Simulation summary

| Crystal | Case | Functional | Remark | Result |
|---|---|---|---|---|
| silicon dangling bond with two O back-bonds and one Si back-bond near the SiO2/Si(111) interface | 1.4 Å into the amorphous SiO2 from interface 1, total charge 0, reaction: Si-H + HF → Si-F + H2 | RPBE | one path at one site in one model; not checked against measurements | forward reaction barrier 0.97 eV |
| regular C-O bond adjacent to the SiO2/4H-SiC(1-100) interface | 0.4 Å into the amorphous SiO2 from interface 1, total charge 0, reaction: C-O + H2O → C-OH + H-O | r2SCAN meta-GGA | one path at one site in one model; may include a change elsewhere in the stack; the reactants have a lower arrangement; not checked against measurements | forward reaction barrier 1.83 eV |
| regular Si-O bond near the interface of SiO2 on Si0.5Ge0.5(001) strained to Si | 0.6 Å into the Si0.5Ge0.5 from interface 1, total charge 0, reaction: Si-O + H2O → Si-OH + H-O | RPBE | one path at one site in one model; not checked against measurements | forward reaction barrier 1.50 eV; activation energy of the reverse reaction 0.49 eV; reaction energy ΔEr (EFS − EIS) 1.02 eV |